Calculated properties

Within DFT (LDA), the WCo2Ni(1 0 0) surface (space group No. 119) (thickness t = 7.1 Å) is found to have a work function of 5.04 eV. Within DD-r2SCANH, the neutral V(As) defect (site 2 of 4) in ordered In0.25Al0.75As (space group No. 156) (supercell of 32 atoms) (remark: doubtful) is found to have a net spin moment of the cell of 0.500 μB and a largest spin moment on one atom of 0.043 μB. Within DFT-r2SCAN, Ga substituting for Cu in Cu3AsS4 (space group P-43m) (1 in 12) is found to have a density of states within about 0.4 eV of the Fermi level of 0.342 states/eV per atom. The (110) surface of MnAuAg (space group I4mm) (11.8 Å film) was studied in DFT-r2SCAN, where its spin polarisation near the Fermi level equals -22.27 % and its largest spin moment on one atom equals 4.445 μB. Within DFT-PBEsol, the YScAl2N4(11-20) surface (space group No. 160) (thickness t = 7.8 Å) is found to have a surface energy of 2.26 J/m2. Pd3Cu3Au2 (space group Cmmm) was studied in OFR2 (remark: doubtful: it includes the strain energy of another functional's geometry), where its formation energy equals -0.10 eV/atom. Within DFT-HSE06, RuSn4 (space group No. 68) (remark: doubtful) is found to have a density of states within about 0.2 eV of the Fermi level of 0.347 states/eV per atom. Within DFT-HSE06, the Y(U) defect in USi3 (space group No. 221) (1 in every 8 substituted) is found to have a density of states within about 0.4 eV of the Fermi level of 0.468 states/eV per atom. Within HISS, the (100) surface of Ni4Zn3Ge (space group I4/mmm) (5.7 Å film) is found to have a work function of 4.66 eV. The Ba(Sr) defect in Sr2ScPd7P3 (space group No. 119) (1 in every 4 substituted) was studied in OFR2, where its density of states within about 0.4 eV of the Fermi level equals 0.429 states/eV per atom. Within HISS, the PbBiO2F(0 1 0) surface (space group No. 11) (thickness t = 7.7 Å) is found to have a calculated smallest direct gap of 4.462 eV. Within rVV10, the As(Te) defect (site 1 of 4) in ordered In0.25Al0.75Te (space group No. 186) (1 in every 24 substituted) is found to have a substitution energy of 0.69 eV. Within DFT-r2SCAN, the Se(Cl) defect (site 2 of 2) in ordered CsCl0.75Br0.25 (space group No. 65) (1 in every 12 substituted) is found to have a calculated widest gap near the Fermi level of 3.054 eV and a calculated gap between filled and empty levels of 0.789 eV. The neutral Sc(Zn) defect in ScAg2Zn (space group No. 99) (supercell of 32 atoms) was studied in DFT-HSE06, where its density of states within about 0.4 eV of the Fermi level equals 0.434 states/eV per atom. Within DFT-PBEsol, the Sc2PdCu2(1 1 0) surface (space group No. 139) (thickness t = 11.6 Å) is found to have a work function of 3.82 eV. ZrTa2Ge6 (space group No. 21) was studied in optB86b-vdW (remark: doubtful: it includes the strain energy of another functional's geometry), where its formation energy equals -0.37 eV/atom.